Simulation summary

| crystal | space group | method | centre wavenumber of the strongest Raman band [cm^-1] | strongest Raman peak area as % of total spectral area | Raman efficiency of the strongest peak [×10⁻⁹ per cm per sr] | spectrally integrated Raman efficiency (all bands) [×10⁻⁹ per cm per sr] | average electronic dielectric constant | measured |
|---|---|---|---|---|---|---|---|---|
| rhombohedral MoS2 | - | r²SCAN+rVV10 and r²SCAN | 416 | 51 | 2200 | 4400 | 11.85 | MoS2 (2H, P63/mmc): electronic permittivity 15.2 (in the basal plane, infrared reflectivity) |
| BeSnAsP | Cc | r²SCAN | 212 | 26 | 8200 | 32000 | 10.64 | - |
| ordered Mg0.5Zn0.5Co2S4 | F-43m | r²SCAN | 282 | 58 | 5200 | 8900 | 11.34 | - |
| 3R-MoSe2 | R3m | r²SCAN+rVV10 and r²SCAN | 248 | 79 | 4100 | 5100 | 13.00 | MoSe2 (2H, P63/mmc): electronic permittivity 17.1 (in the basal plane, infrared reflectivity) |
| ZnTeO4 | Pnc2 | r²SCAN | 722 | 74 | 1800 | 2400 | 4.52 | - |
| AgRhGeS4 | Imma | r²SCAN | 410 | 51 | 9100 | 18000 | 11.03 | - |
| Ca2MgO3 | P-3m1 | r²SCAN | 320 | 47 | 11 | 23 | 3.45 | - |
| CaZnOS | Cmc2_1 | r²SCAN | 100 | 18 | 25 | 140 | 4.31 | - |
| Ca2La2MgTi3O12 | P1 | r²SCAN | 74 | 19 | 550 | 2900 | 5.08 | - |
| MgB2O4 | C2/c | r²SCAN | 284 | 21 | 9.2 | 43 | 2.86 | - |
| Zn5In2S8 | I-4m2 | r²SCAN | 336 | 36 | 770 | 2100 | 5.56 | - |
| alpha-Hg3S2Cl2 | - | r²SCAN+rVV10 and r²SCAN | 283 | 25 | 820 | 3200 | 4.93 | - |